Crystal	Symmetry	System	Theory	Volume [Å³ per atom]
HfTiRuNi	P4mm	-	SevenNet-l3i5 (machine-learned potential)	15.7
ZnIn$_{3}$AsSe$_{4}$	P1	P1 ordering, 39% unlike pairs	HSE	28.3
CdSn4Se5	I4/m	+0.75% biaxial strain in the (001) plane	PET-OMAD-S (machine-learned potential)	25.9
AuCu$_{2}$GaS$_{4}$	P1	-	GGA-PBEsol	18.7